* Pb2 Se1 Sn4 Te5 (P3m1): r2SCAN (remark: doubtful) hole effective mass (harmonic mean over directions) 0.062 m_0
* Li2 N9 Na1 (C2/m): r2SCAN (remark: doubtful) hole effective mass (harmonic mean over directions) 2.052 m_0
* calcium silicon nitride (CaSiN2) (I-42d): r2SCAN hole effective mass (harmonic mean over directions) 1.313 m_0
* F5 Ga1 Li2 (P4/mmm): r²SCAN+SOC (remark: doubtful) hole effective mass (harmonic mean over directions) 2.819 m_0